Calculated properties

At the LDA level, Ge3Bi12Si2Te19 (Cm, monoclinic) (near configuration) (remark: doubtful: it includes the strain energy of another functional's geometry) shows an interaction energy of the pair (negative for attraction) of -0.600 eV.